Computed values

Calculations on NiCuAl2 (P4/mmm) with DFT (LDA) (remark: doubtful: it includes the strain energy of another functional's geometry) yield a formation energy of -0.5 eV/atom.
With r2SCAN+D3(BJ), we obtain for Sn3S2Se4 (No. 8) a formation energy of -0.5 eV/atom.
Calculations on Sn7S2Se5 (No. 12) with DFT-PBE (remark: doubtful: it includes the strain energy of another functional's geometry) yield a formation energy of -0.4 eV/atom.
With DFT (LDA), we obtain for NbHfO4 (No. 14) (remark: doubtful: it includes the strain energy of another functional's geometry) a formation energy of -3.3 eV/atom.
Calculations on CuCo2 (No. 10) with PET-OMat-S (machine-learned potential) yield a formation energy of 0.1 eV/atom.
Calculations on Ga2In4P3As3 (No. 8) with DFT-PBE yield a formation energy of -0.3 eV/atom.
With TPSS, we obtain for ordered AgBr0.5I0.5 (No. 160) (remark: doubtful: it includes the strain energy of another functional's geometry) a formation energy of -0.2 eV/atom.
When Ag2O (Pn-3m) is measured, the formation enthalpy is -31.05 kJ/mol (298.15 K). Calculations on cubic disilver oxide (No. 224) with SevenNet-l3i5 (machine-learned potential) yield a formation energy of -0.1 eV/atom.
Calculations on ReMoS2Se2 (No. 8) with PET-MAD-S 1.6 (machine-learned potential) (remark: doubtful: it includes the strain energy of another functional's geometry) yield a formation energy of -0.6 eV/atom.
Calculations on Al5Cu2Ni2Ir (No. 8) with WC (remark: doubtful: it includes the strain energy of another functional's geometry) yield a formation energy of -0.5 eV/atom.
With PBE+D3, we obtain for ZnBi2S4 (No. 122) a formation energy of -0.5 eV/atom.
Calculations on cobalt metastannate (No. 148) with DFT-PBEsol yield a formation energy of -1.2 eV/atom.
Calculations on SnZnMgO4 (No. 26) with DFT-PBE yield a formation energy of -1.8 eV/atom.
With DFT-PBEsol, we obtain for ordered Sn0.5Ge0.5O2 (No. 5) a formation energy of -1.5 eV/atom.
With PW91, we obtain for L1₁-ordered CuPt (remark: doubtful: it includes the strain energy of another functional's geometry) a formation energy of -0.2 eV/atom.
Calculations on CoCu (P-6m2) with DFT-PBEsol yield a formation energy of 0.2 eV/atom.
With DFT (LDA), we obtain for ZnYAsO (No. 129) (remark: doubtful: it includes the strain energy of another functional's geometry) a formation energy of -2.0 eV/atom.
Calculations on Hf4C3N (No. 221) with DFT-r2SCAN (remark: doubtful: it includes the strain energy of another functional's geometry) yield a formation energy of -1.4 eV/atom.
Calculations on a 2D slab of 2H-niobium(IV) sulfide (thickness 1 layer) with MACE-MPA-0 (machine-learned potential) (remark: doubtful: it includes the strain energy of another functional's geometry) yield a formation energy of -1.0 eV/atom.
Calculations on Al2ScInO6 (No. 14) with SevenNet-0 (machine-learned potential) yield a formation energy of -2.6 eV/atom.
Calculations on SnSi2 (Imma) with rev-vdW-DF2 (remark: doubtful: it includes the strain energy of another functional's geometry) yield a formation energy of 0.1 eV/atom.
Calculations on Ni7Pt (No. 12) with PET-OMat-S (machine-learned potential) yield a formation energy of 0.0 eV/atom.
With SevenNet-0 (machine-learned potential), we obtain for LaCeB4C4 (P4/m) a formation energy of -0.5 eV/atom.
With PET-OMAD-S (machine-learned potential), we obtain for Al2Ga2Sr (No. 44) a formation energy of -0.3 eV/atom.